DFT results

| compound | system | method | remark | result |
|---|---|---|---|---|
| amorphous phase of In-Ga-Zn-O with 1:1:2 cation stoichiometry | In atom (neighbours O at 2.09, 2.16, 2.19, 2.25, 2.27 and 2.29 Å; nearest metal Zn at 3.01 Å; 4.41 Å from the defect) at an O vacancy (charge +1; the missing O was bonded to 1 Ga and 3 Zn; nearest metals Ga at 1.8 Å, Zn at 2.1 Å, Zn at 2.2 Å, Zn at 2.2 Å and In at 2.9 Å) | DFT (r2SCAN) | not checked against measurements; a learned potential made the glass; it may ionize in a larger cell; this method's Ga and In couplings were 30 to 70% too small in two measured radicals; the isotropic part lacks core polarization; this form is never the stable one in HSE06 | isotropic ¹¹⁵In HFCC 96.2 MHz; principal hyperfine parameter A_ii of ¹¹⁵In (smallest in magnitude) 95.0 MHz; middle eigenvalue of the In-115 hyperfine matrix (ordered by magnitude) 95.3 MHz; strongest principal hyperfine coupling to the indium-115 nucleus 98.4 MHz |
| amorphous SiO2 with 4.1×10¹⁴ OH/cm² | RuO4 adsorbed on a full inhibitor layer of CF3COOH (bound by CF3COOH + OH* → C2O2F3* + H2O; 3.4 per nm²), less one molecule per cell,, 1.45 nm² periodic slab model | r²SCAN+rVV10 | not checked against measurements; one patch of a glass that a learned potential made; the slab has a lower form | adsorption energy for molecular (undissociated) adsorption, negative if favourable -0.53 eV |